[DFT (r2SCAN)] orthorhombic CuMnZr2 in No. 71, -3% biaxial strain in the (001) plane: longest distance from Cu to its first shell of neighbours = 3.296 Å, strain normal to the (001) plane = 3.474 %